Ni2Ti3 (space group P4/mmm), (110) surface plane, film thickness 8.4 Å / PET-OMat-S (machine-learned potential) / surface energy σ 1.6 J m⁻²
Ti2IrGe2 (space group P4/mnc), (100) surface, 12.8 Å film / r2SCAN / work function Φ 4.0 eV
Mo3Nb2Ti (space group P4/mmm) / PET-OMat-S (machine-learned potential) (remark: without LO-TO splitting) / highest Γ-point phonon frequency 260 cm^-1
AlZn2Ca4 (space group R-3m), silicon at the aluminum position, substitution level 1/4 / PBEsol / substitutional energy -0.4 eV
Te5S (space group P1) / LDA / G_VRH 20.43 GPa / modulus of elasticity (Hill average) 51.39 GPa / highest Gamma-point phonon wavenumber of the calculated cell 205.2 cm^-1 / isotropic Poisson ratio (VRH) 0.258
Hg3MgS3Se (space group R3m), (11-20) surface plane, film thickness 8.3 Å / r2SCAN / conduction band minimum below the vacuum level 4.5 eV
AuBa2P, (110)-cut slab, ≈8-Å-thick layer with the outermost P substituted by Bi, indices in the ordered crystal's lattice basis / r2SCAN / VBM depth below vacuum 3.1 eV
TiHf4SSe9, 2D form / HISS / conduction band minimum below the vacuum level 5.0 eV